First-principles data

compound	symmetry	functional	result
gadolinium scandate	P63/mmc	r2SCAN	average Bader volume of Gd 14.3 Å³; average Bader volume of Sc 9.3 Å³; average Bader volume of O 15.3 Å³
tantalum trialuminide	Pmmn	r2SCAN	average Bader volume of Ta 24.3 Å³; average Bader volume of Al 12.8 Å³
NaCuIn2Se4	I-4	r2SCAN+rVV10	average Bader volume of Na 9.8 Å³; average Bader volume of Cu 16.1 Å³; average Bader volume of In 21.8 Å³; average Bader volume of Se 36.4 Å³
LaCu2GaGe	P4/nmm	r2SCAN	average Bader volume of La 21.5 Å³; average Bader volume of Cu 15.6 Å³; average Bader volume of Ga 17.8 Å³; average Bader volume of Ge 20.1 Å³
Zr2CuAl8	P4/mmm	r2SCAN	average Bader volume of Zr 16.4 Å³; average Bader volume of Cu 26.0 Å³; average Bader volume of Al 15.7 Å³
CaMg4Ag	Pmma	r2SCAN	average Bader volume of Ca 17.6 Å³; average Bader volume of Mg 18.5 Å³; average Bader volume of Ag 55.5 Å³
La3Cu9Zn2	Immm	r2SCAN	average Bader volume of La 21.2 Å³; average Bader volume of Cu 16.3 Å³; average Bader volume of Zn 15.3 Å³
Mg4Pt5Sb4	R3m	r2SCAN	average Bader volume of Mg 5.9 Å³; average Bader volume of Pt 27.0 Å³; average Bader volume of Sb 24.7 Å³
Mg3Pd2Zn7	R-3m	r2SCAN	average Bader volume of Mg 7.0 Å³; average Bader volume of Pd 21.2 Å³; average Bader volume of Zn 18.4 Å³
Ag2AlTe3	Cc	r2SCAN+rVV10	average Bader volume of Ag 24.5 Å³; average Bader volume of Al 8.7 Å³; average Bader volume of Te 41.4 Å³
Rb2Co2PtS4	Fmmm	r2SCAN	average Bader volume of Rb 27.4 Å³; average Bader volume of Co 13.5 Å³; average Bader volume of Pt 22.2 Å³; average Bader volume of S 26.5 Å³
MgPd3B	Cm	r2SCAN	average Bader volume of Mg 5.8 Å³; average Bader volume of Pd 19.1 Å³; average Bader volume of B 6.9 Å³
BaCu2ZrS4	I222	r2SCAN	average Bader volume of Ba 27.5 Å³; average Bader volume of Cu 16.1 Å³; average Bader volume of Zr 14.4 Å³; average Bader volume of S 29.4 Å³
NbMnP	P21/m	r2SCAN	average Bader volume of Nb 13.5 Å³; average Bader volume of Mn 10.7 Å³; average Bader volume of P 16.3 Å³
MoAl3	Immm	r2SCAN	average Bader volume of Mo 26.4 Å³; average Bader volume of Al 11.2 Å³
La5Mg8Si8	C2/m	r2SCAN	average Bader volume of La 24.1 Å³; average Bader volume of Mg 7.3 Å³; average Bader volume of Si 40.1 Å³